Simulation summary

Within r2SCAN+rVV10//rev-vdW-DF2, the reaction Ir(CH2CHCH2)3* + O* → Ir(CH2CHCH2)2* + CH2CH(CH2)O* on Ir(111) precovered with 5.0 O per nm² (1.61 nm² cell) (remark: the same calculation in rev-vdW-DF2 missed its lab check on clean surfaces' barriers; a lower path may have been missed; only an estimate, as no saddle converged) is found to have an activation barrier with respect to the separately adsorbed reactants of 0.93 eV.

Within ωB97M-V//ωB97X-D3(BJ), the gas-phase reaction NbCl4I + HI → NbCl3I2 + HCl (remark: this method missed its lab check on transition metals' reaction enthalpies) is found to have a ΔH of reaction at 298 K of 10.0 kJ mol⁻¹, a reaction free energy ΔG at 100 °C and 1 bar of 11.2 kJ mol⁻¹, a reaction free energy ΔG at 200 °C and 1 bar of 11.7 kJ mol⁻¹, a reaction free energy ΔG at 300 °C and 1 bar of 12.2 kJ mol⁻¹ and a reaction free energy ΔG at 400 °C and 1 bar of 12.7 kJ mol⁻¹.

Within PBEsol ΔSCF on r2SCAN+rVV10 geometries, a C atom (bonded to 2 H and 2 C; one of 2 alike) of intact adsorbed (benzene)(1,3-cyclohexadiene)ruthenium on clean Mo(110) (coverage 0.89 per nm²) (remark: not checked against measurements; partly dissociated, with a bond stretched by over 18%) is found to have a core-level C 1s binding-energy shift (relative to C bonded to 2 H and 2 C in gaseous Ru(C6H6)(chd), after adding the adsorbate-free surface's work function) of -0.12 eV.

Within r2SCAN+rVV10, a C atom (bonded to 3 H and O; one of 3 alike) of intact adsorbed SiMe(OMe)3 on clean Cu(111) (coverage 1.14 per nm²) is found to have an internuclear distance of the carbon-hydrogen bond of 1.09 angstrom, an internuclear distance of the carbon-oxygen bond of 1.44 angstrom and a Δz above the uppermost heavy atom of the adsorbate-free surface of 2.9 angstrom.

A Be_Ga-S_O pair in monoclinic gallium oxide (charge 0, spin 1/2, on the Ga site with 4 O at a mean 1.84 Å and the O site with 3 Ga at a mean 1.91 Å, about Cs symmetry, nucleus: O with 1 Be at 1.61 Å and 2 Ga at 1.84 to 1.93 Å, 2.81 Å from the atom with the most spin, mean of 2 alike) was studied in PBEsol on HSE06 geometries (remark: this charge is never the stable one), where its isotropic hyperfine interaction with the oxygen-17 nucleus equals -7.73 MHz, its ¹⁷O dipolar hyperfine coupling T (A∥ = a_iso + 2T) equals -11.4 MHz, its oxygen-17 quadrupole coupling constant (QCC) equals 4.80 MHz and its spin density integrated over the atom's Voronoi cell equals 0.071 electrons.

An O atom (neighbours Ga at 1.84 Å (which has 4 O), Ga at 1.88 Å (4 O), Zn at 2.00 Å (5 O)) in amorphous In-Ga-Zn-O (In:Ga:Zn = 3:2:1) (defect-free, quenched sample 8) was studied in LAK ΔSCF on r2SCAN geometries (remark: not checked against measurements; a learned potential made the glass), where its ΔBE(O 1s) relative to the O mean in the defect-free film equals 0.28 eV.

Within r²SCAN, an O atom (bonded to 1 In and 3 Zn; 3.52 Å from the defect) at interstitial H (charge -1; as a hydroxyl; nearest metals Zn at 2.5 Å, Zn at 2.5 Å, Zn at 2.5 Å, Zn at 2.6 Å and Zn at 3.1 Å) in amorphous indium zinc oxide with an atomic In:Zn ratio of 1:5 (remark: such values missed their lab check; a learned potential made the glass; it may ionize in a larger cell; metals trap two of the electrons, and in HSE06 such forms are almost never as stable as charge +1) is found to have a ¹⁷O quadrupolar coupling constant C_Q of 3.07 MHz and an asymmetry parameter of the nuclear quadrupole interaction of 0.39.

Within r2SCAN-D4/SMD//B3LYP-D4, aqueous-phase, H2PO4⁻-mediated Si–N hydrolysis of the SiN_x cluster model Si(OH)3-NH2 (3 further explicit waters, etchant at 1 mol/L, an alternative to the lowest path found, associative path) (remark: this method missed its lab check; ωB97M-V's Si-N barriers are far below those from measured etch rates) is found to have an overall free-energy barrier ΔG‡ (25 °C, largest climb from the reactants or any earlier minimum) of 21.1 kJ mol⁻¹.

the aqueous cleavage of the Si-Si bond of SiH2-Si on an edge of a ten-atom silicon cage capped with H, as on a (100) face (a cluster model of silicon), by HF with H3O⁺ (3 further explicit waters, etchant at 1 mol/L, its parts already together, direct path with no adduct) was studied in r2SCAN-D4/SMD//B3LYP-D4 (remark: this method missed its lab check), where its overall free-energy barrier ΔG‡ (25 °C, largest climb from the reactants or any earlier minimum) equals 131.5 kJ mol⁻¹ and its log10 of the pseudo-first-order Eyring rate constant per bond in s⁻¹ at 25 °C and 1 mol/L preassociated etchant equals -10.2.

Within ωB97M-V/SMD//B3LYP-D4, the aqueous oxidation of the Si-C bond of Si(OH)F2-CH3 (a cluster model of a low-k organosilicate) by peracetic acid (3 further explicit waters, etchant at 1 mol/L, multistep oxidation) (remark: this method missed its lab check; probably too high, as this functional overestimates saddles with a long O-O bond) is found to have a gas-phase electronic term ΔE‡_gas of the Gibbs energy of activation at 25 °C of 103.4 kJ mol⁻¹, a solvation part of ΔG_act (continuum model, T = 25 °C) of -25.8 kJ mol⁻¹, a ZPE part of the Gibbs barrier (25 °C) of 4.4 kJ mol⁻¹, a thermal enthalpy component of the free energy barrier at 25 °C of 0.4 kJ mol⁻¹ and an entropic component of the activation free energy (−TΔS, 25 °C) of 51.9 kJ mol⁻¹.

Within r²SCAN, mode I cleavage on (110) in calcium oxide (space group Fm-3m) (remark: this method missed its lab check; leaves out plastic flow and lattice trapping) is found to have a mode I critical stress intensity factor from the Griffith criterion, minimized over crack-front directions of 0.72 MPa m^0.5 and a mode I critical stress intensity factor from the Griffith criterion, maximized over crack-front directions of 0.73 MPa m^0.5.

substitutional Co_Si at the coincidence-site interface of C54-structure TiSi2(001) with a graphene bilayer (substituting for Si 3.8 Å from the interface plane, one solute atom per 0.59 nm², matched at 1:4 surface cells, rotated by 0.1°, graphene strained by -2.8% and -3.4%, with a the shortest axis and c the longest) was studied in r2SCAN+rVV10 (remark: not checked against measurements; an idealized interface, with no sites tried inside the graphene), where its solute segregation energy, referenced to a substitutional site in bulk TiSi2 (negative values favour segregation) equals -0.90 eV.

Within rev-vdW-DF2//r2SCAN+rVV10, the reaction Y(hfac)3* → Y(hfac)3(g) at the added Y atom (originally bonded to 6 F) on YF3(010) with one added YF3 unit (1.66 nm² cell) (remark: not checked against measurements) is found to have an energy required for desorption of the etch product of 1.84 eV.

Within r²SCAN, Co diffusing by the vacancy mechanism in silver (space group Fm-3m) (on Ag's site, paired with a vacancy of Ag) is found to have a Q_Bader(Co), lowest-energy state of 0.31 e, a magnetic moment of Co in the lowest-energy state of 2.01 Bohr magnetons, a relaxation volume Ω_rel of the lowest-energy state of -10.0 Å3 and a d_min(Co-Ag) in the lowest-energy configuration of 2.85 angstrom.

The band of the Si-O stretch of OH bonded to Si (mixed with the bend of OH bonded to Si; motion of the slab's own bonds; the lower in wavenumber of 2 such; 2 modes per cell) at the reacting site before the step O-SiMe3* + SiH(NMe2)3 → O-SiH(NMe2)2* + SiMe3(NMe2) (earlier: SiMe3(NMe2) binds at O-H and loses NMe2 as HNMe2) on (101) surface of α-cristobalite SiO2 with 4.9 Q³ silanols/nm² (1.6 nm² cell) was studied in rev-vdW-DF2 (remark: such values missed their lab check in r2SCAN+rVV10), where its ω_harm (intensity-weighted mean) equals 876 cm⁻¹.

A Hf atom (in C7H11HfN; bonded to N and 5 C, and to 3 O of the surface) of the adsorbed product of the step O-H* + O-Hf(C5H5)(NMe2)2* → (O)2Hf(C5H5)(NMe2)* + HNMe2 (earlier: HfCp(NMe2)3 binds at O-H and loses NMe2 as HNMe2) on amorphous HfO2 with 6.7 OH per nm² (coverage 0.84 per nm²) was studied in PBEsol ΔSCF on r2SCAN+rVV10 geometries (remark: its lab check passed, but had no case like this; one small patch, and a learned potential made the glass; the product may have lower forms; less sure for a transition metal in a compound), where its hafnium 4f7/2 core-electron binding energy shift (ΔCEBE) from the same level in the substrate equals 0.07 eV.

outward diffusion of S at the Si-terminated IrSi(011) surface (axes b < a < c, 1.3 S atoms/nm², from its most stable site up to 2.15 Å deep to that on the surface) was studied in rev-vdW-DF2 + harmonic transition-state theory (remark: not checked against measurements; metastable, as a structure with a displaced host atom lies over 1 eV lower; a whole plane shifted sideways, so it may depend on the slab's size; a lower route may have been missed; the saddle leads to a state with a displaced host atom), where its log₁₀(k/s⁻¹) at 200 °C equals 8.7, its log₁₀(k/s⁻¹) at 300 °C equals 9.5 and its log₁₀(k/s⁻¹) at 400 °C equals 10.0.

Within rev-vdW-DF2, the reaction Ti(N(CH3)2)3(Cp)* → Ti(N(CH3)2)3* + (Cp)* on Si-terminated C54-TiSi2(111) precovered with 2.8 (Cp) per nm² (1.82 nm² cell) is found to have a Ti-C separation at the saddle point for the dissociating bond of 3.09 angstrom, a transition-state imaginary-mode wavenumber with immobile slab atoms, sign dropped of 54 cm⁻¹, a net atomic Bader charges summed over the adsorbate in the transition state of 0.03 e and a ZPVE correction to the forward barrier height of -0.03 eV.

Within r2SCAN+rVV10 + harmonic transition-state theory on rescaled rev-vdW-DF2 geometries and vibrations, outward diffusion of N at the W(100) surface (1.2 N atoms/nm², from its most stable site up to 2.15 Å deep to that on the surface) (remark: the same calculation in rev-vdW-DF2 missed its lab check) is found to have a log₁₀(k/s⁻¹) at 200 °C of -10.7, a log₁₀(k/s⁻¹) at 300 °C of -6.6 and a log₁₀(k/s⁻¹) at 400 °C of -3.7.

Within r²SCAN, an O atom (bonded to 1 In and 3 Ga; 2.75 Å from the defect) at an O vacancy holding two H (charge +2; as one H on metal and a hydroxyl; the missing O was bonded to 1 In and 2 Ga; nearest metals Ga at 1.9 Å, In at 2.2 Å, Ga at 2.5 Å, Ga at 2.8 Å and Ga at 3.6 Å) in amorphous In-Ga oxide (In:Ga = 1:2) (remark: such values missed their lab check; a learned potential made the glass) is found to have a ¹⁷O quadrupolar coupling constant C_Q of 2.07 MHz and an asymmetry parameter of the nuclear quadrupole interaction of 0.37.

A Mg_Zr-Y_Zr pair in baddeleyite (zirconia) (in its lowest form at each charge) was studied in HSE (remark: the pair may not be bound; not checked against measurements), where its E_f(strained) − E_f(unstrained) for q = -3 at EF = E_VBM, hydrostatic ΔV/V0 = -1.5% equals 175 meV, its E_f(strained) − E_f(unstrained) for q = -3 at EF = E_VBM, hydrostatic ΔV/V0 = +1.5% equals -135 meV, its change in defect formation energy at -2% biaxial strain in the (001) plane for charge state -3, with the Fermi level at the VBM equals 550 meV, its change in defect formation energy at +2% biaxial strain in the (001) plane for charge state -3, with the Fermi level at the VBM equals -422 meV, its strain-induced shift in formation energy for charge state q = -3 with EF at the valence band maximum, uniaxial stress along [100], ε = -1% equals 157 meV and its strain-induced shift in formation energy for charge state q = -3 with EF at the valence band maximum, uniaxial stress along [100], ε = +1% equals -154 meV.

Within ωB97X-D3(BJ), the gas-phase protolysis Ru(dmpd)2 + N2H4 → Ru(NH2NH)(dmpd) + Hdmpd (Hdmpd: 2,4-dimethyl-1,3-pentadiene, dmpd: 2,4-dimethylpentadienyl) is found to have a ΔS‡ (298 K, 1 bar, singlet path, vs. separated reactants) of -171.9 J/(mol K) and a ΔZPVE from the separated reactants to the singlet TS of -6.9 kJ mol⁻¹.

Within GGA-PBEsol, the band of the umbrella of CH3 bonded to C (4 modes per cell) at the reacting site after the step SiH3(NiPr2) → SiH3* + NiPr2* on clean Ru(0001) (1.0 nm² cell) (remark: not checked against measurements; the product may have lower forms) is found to have an IR intensity per cell with the field normal to the surface of 10 km/mol.

Within r2SCAN ΔSCF on r2SCAN+rVV10 geometries, a Ru atom (bonded to 6 C, and to 2 Ru and 2 Al of the surface) of intact adsorbed RuCp2 on bare RuAl(110) (coverage 1.00 per nm²) (remark: its lab check passed, but had no case like this; partly dissociated, with a bond stretched by over 18%; at best metastable, as a reacted form is lower; less sure for a transition metal in a compound) is found to have a ruthenium 3d5/2 core-electron binding energy shift (ΔCEBE) from the same level in the substrate of 1.03 eV, a ΔBE_initial(Ru 3d5/2) vs. substrate peak of 1.16 eV and a final-state component of the Ru 3d5/2 CLS (referenced to the substrate line) of -0.13 eV.